First-principles data

crystal	space group	case	theory	remark	result
Au3 Ba1 Si1	C2/m	-	SOGGA	-	density of states within about 0.4 eV of the Fermi energy 0.418 states/eV per atom
Ge1 Si5 V1 W2	I4mm	Ta substituting for vanadium, 1 in 4	optPBE-vdW	-	density of states within about 0.4 eV of the Fermi energy 0.249 states/eV per atom
hexagonal Mn<sub>3</sub>Ga	-	Zr substituting for Mn, 1 in 18	r2SCAN+rVV10	not the ground state	density of states within about 0.4 eV of the Fermi energy 0.789 states/eV per atom; electron spin polarization in an energy window around E<sub>F</sub> -45.04 %; net spin magnetization integrated over the cell 56.35 Bohr magnetons; max. atomic spin moment m<sub>s</sub> 3.634 Bohr magnetons
ZrRh5Si	P4/mmm	-	HSE06	-	density of states within about 0.4 eV of the Fermi energy 0.534 states/eV per atom
Al3 Sc2 Zn1	Pmm2	Li substituting for Zn, 12.5% Li	HSE06	-	density of states within about 0.4 eV of the Fermi energy 0.383 states/eV per atom
Hf2PbC	P63/mmc	N substituting for C, 1 in 8	HSE06	-	density of states within about 0.4 eV of the Fermi energy 0.329 states/eV per atom
In2 La1 Pd4	I4/mmm	-	LDA	-	density of states within about 0.4 eV of the Fermi energy 0.436 states/eV per atom
Al2 Fe1 Mn1	Fm-3m	neutral Fe antisite on the Al site, 32-atom cell	HSE06	-	density of states within about 0.4 eV of the Fermi energy 0.299 states/eV per atom; electron spin polarization in an energy window around E<sub>F</sub> -35.68 %; max. atomic spin moment m<sub>s</sub> 3.712 Bohr magnetons